Simulation summary

PuHgKS₃ (Cmcm) was studied in r2SCAN+rVV10 shifted to the HSE06 gap, where its refractive index in the long-wavelength limit equals 2.34, its high-frequency relative permittivity equals 5.50, its real refractive index (589 nm) equals 2.62, its static electronic birefringence equals 0.228, its birefringence at 589 nm equals 0.418 and its direct absorption onset at α = 1 μm⁻¹ equals 2.07 eV.
Within r2SCAN shifted to the HSE06 gap + spin-orbit coupling, UTl₂Se₂S₂ (Immm) is found to have a refractive index in the long-wavelength limit of 3.93, a high-frequency relative permittivity of 15.4, a real refractive index (589 nm) of 3.03, a static electronic birefringence of 0.807, a birefringence at 589 nm of 0.586 and a direct absorption onset at α = 1 μm⁻¹ of 0.81 eV.
chalcopyrite lithium indium diselenide was studied in r2SCAN+rVV10 shifted to the HSE06 gap, where its refractive index in the long-wavelength limit equals 2.33, its high-frequency relative permittivity equals 5.45, its real refractive index (589 nm) equals 2.50, its static electronic birefringence equals 0.002, its birefringence at 589 nm equals 0.009 and its direct absorption onset at α = 1 μm⁻¹ equals 2.67 eV. When LiInSe2 (Pna21) is measured, the refractive index is 2.2913 (single crystal, at 2000 nm, middle principal value, as-grown crystal, n_Y).
Within r2SCAN shifted to the HSE06 gap, BiCa₂Rb₃O₆ (C2/m) is found to have a refractive index in the long-wavelength limit of 1.88, a high-frequency relative permittivity of 3.55, a real refractive index (589 nm) of 1.94, a static electronic birefringence of 0.055, a birefringence at 589 nm of 0.064 and an Abbe number (νd) of 18.
Within r2SCAN shifted to the HSE06 gap, NaBiC₂O₆ (C2/c) is found to have a refractive index in the long-wavelength limit of 1.83, a high-frequency relative permittivity of 3.34, a real refractive index (589 nm) of 1.86, a static electronic birefringence of 0.233, a birefringence at 589 nm of 0.251 and an Abbe number (νd) of 32.
Within r2SCAN shifted to the HSE06 gap, Cr₂GaBiS₆ (P2₁/m) is found to have a refractive index in the long-wavelength limit of 2.91, a high-frequency relative permittivity of 8.48, a real refractive index (589 nm) of 3.37, a static electronic birefringence of 0.144, a birefringence at 589 nm of 0.185 and a direct absorption onset at α = 1 μm⁻¹ of 2.21 eV.
TlBr₂Cl (Pnna) was studied in r2SCAN+rVV10 shifted to the HSE06 gap, where its refractive index in the long-wavelength limit equals 2.22, its high-frequency relative permittivity equals 4.92, its real refractive index (589 nm) equals 2.43, its static electronic birefringence equals 0.092, its birefringence at 589 nm equals 0.077 and its direct absorption onset at α = 1 μm⁻¹ equals 2.42 eV.
Within r2SCAN+rVV10 shifted to the HSE06 gap, C₅H₁₁ClN₄O (P2₁) is found to have a refractive index in the long-wavelength limit of 1.67, a high-frequency relative permittivity of 2.81, a real refractive index (589 nm) of 1.70, a static electronic birefringence of 0.209, a birefringence at 589 nm of 0.227 and an Abbe number (νd) of 46.
Within r2SCAN+rVV10 shifted to the HSE06 gap, HgAsP (P3m1) is found to have a refractive index in the long-wavelength limit of 3.79, a high-frequency relative permittivity of 14.4, a real refractive index (589 nm) of 3.72, a static electronic birefringence of 0.480, a birefringence at 589 nm of 0.025 and a direct absorption onset at α = 1 μm⁻¹ of 1.24 eV.
Within r2SCAN+U shifted to the HSE06 gap, NiInGaF6 (P312) is found to have a refractive index in the long-wavelength limit of 1.61, a high-frequency relative permittivity of 2.60, a real refractive index (589 nm) of 1.65, a static electronic birefringence of 0.016, a birefringence at 589 nm of 0.022 and an Abbe number (νd) of 25.
Cs₃AtCl₂ (P-3m1) was studied in r2SCAN shifted to the HSE06 gap + spin-orbit coupling, where its refractive index in the long-wavelength limit equals 1.69, its high-frequency relative permittivity equals 2.85, its real refractive index (589 nm) equals 1.73, its static electronic birefringence equals 0.012, its birefringence at 589 nm equals 0.014 and its Abbe number (νd) equals 24.
Within r2SCAN+rVV10 shifted to the HSE06 gap, ZnTl₃Li₃Br₈ (R-3m) is found to have a refractive index in the long-wavelength limit of 2.05, a high-frequency relative permittivity of 4.20, a real refractive index (589 nm) of 2.13, a static electronic birefringence of 0.130, a birefringence at 589 nm of 0.154 and an Abbe number (νd) of 18.
FeCa₅O₆ (C2/m) was studied in r2SCAN+U shifted to the HSE06 gap, where its refractive index in the long-wavelength limit equals 1.90, its high-frequency relative permittivity equals 3.62, its real refractive index (589 nm) equals 1.94, its static electronic birefringence equals 0.007, its birefringence at 589 nm equals 0.008 and its Abbe number (νd) equals 33.
Within r2SCAN shifted to the HSE06 gap, CsZr₂(PO₄)₃ (cesium zirconium phosphate) (R-3c) is found to have a refractive index in the long-wavelength limit of 1.69, a high-frequency relative permittivity of 2.85, a real refractive index (589 nm) of 1.71, a static electronic birefringence of 0.029, a birefringence at 589 nm of 0.030 and an Abbe number (νd) of 50.
Pb4GeTe5 (I4) was studied in r2SCAN+rVV10 shifted to the HSE06 gap, where its refractive index in the long-wavelength limit equals 4.87, its high-frequency relative permittivity equals 23.7, its real refractive index (589 nm) equals 6.82, its static electronic birefringence equals 0.494, its birefringence at 589 nm equals 0.373 and its direct absorption onset at α = 1 μm⁻¹ equals 1.31 eV.
InCdPSe (R3m) was studied in r2SCAN+rVV10 shifted to the HSE06 gap, where its refractive index in the long-wavelength limit equals 2.78, its high-frequency relative permittivity equals 7.74, its real refractive index (589 nm) equals 3.07, its static electronic birefringence equals 0.012, its birefringence at 589 nm equals 0.011 and its direct absorption onset at α = 1 μm⁻¹ equals 1.42 eV.
PaLiCsTe₃ (P2₁/m) was studied in r2SCAN+rVV10 shifted to the HSE06 gap, where its refractive index in the long-wavelength limit equals 2.27, its high-frequency relative permittivity equals 5.15, its real refractive index (589 nm) equals 2.43, its static electronic birefringence equals 0.162, its birefringence at 589 nm equals 0.234 and its direct absorption onset at α = 1 μm⁻¹ equals 2.30 eV.
Ta₂CrO₅N (P2₁) was studied in r2SCAN+U shifted to the HSE06 gap, where its refractive index in the long-wavelength limit equals 2.38, its high-frequency relative permittivity equals 5.65, its real refractive index (589 nm) equals 2.48, its static electronic birefringence equals 0.112, its birefringence at 589 nm equals 0.116 and its Abbe number (νd) equals 17.
Within r2SCAN+rVV10 shifted to the HSE06 gap, PuLi₂NaBr₆ (R3) is found to have a refractive index in the long-wavelength limit of 1.75, a high-frequency relative permittivity of 3.07, a real refractive index (589 nm) of 1.78, a static electronic birefringence of 0.012, a birefringence at 589 nm of 0.013 and an Abbe number (νd) of 42.
Within r2SCAN+rVV10 shifted to the HSE06 gap, Ge2As2Te5 (P-3m1) is found to have a refractive index in the long-wavelength limit of 7.92, a high-frequency relative permittivity of 62.8, a real refractive index (589 nm) of 4.57, a static electronic birefringence of 0.734, a birefringence at 589 nm of 0.288 and a direct absorption onset at α = 1 μm⁻¹ of 0.62 eV.
CdFe(SO4)2 (C2/m) was studied in r2SCAN+U shifted to the HSE06 gap, where its refractive index in the long-wavelength limit equals 1.70, its high-frequency relative permittivity equals 2.90, its real refractive index (589 nm) equals 1.72, its static electronic birefringence equals 0.027, its birefringence at 589 nm equals 0.028 and its Abbe number (νd) equals 57.
VHgSbCl₆ (P312) was studied in r2SCAN+U+rVV10 shifted to the HSE06 gap, where its refractive index in the long-wavelength limit equals 2.05, its high-frequency relative permittivity equals 4.21, its real refractive index (589 nm) equals 1.82, its static electronic birefringence equals 0.099, its birefringence at 589 nm equals 0.013 and its direct absorption onset at α = 1 μm⁻¹ equals 1.47 eV.
Within r2SCAN shifted to the HSE06 gap, LiYbAlCl6 (P-31c) is found to have a refractive index in the long-wavelength limit of 1.74, a high-frequency relative permittivity of 3.04, a real refractive index (589 nm) of 1.78, a static electronic birefringence of 0.003, a birefringence at 589 nm of 0.006 and an Abbe number (νd) of 23.
Within r2SCAN+U+rVV10 shifted to the HSE06 gap, In₅MnBr₈ (R3m) is found to have a refractive index in the long-wavelength limit of 2.36, a high-frequency relative permittivity of 5.59, a real refractive index (589 nm) of 2.00, a static electronic birefringence of 0.179, a birefringence at 589 nm of 0.332 and a direct absorption onset at α = 1 μm⁻¹ of 1.27 eV.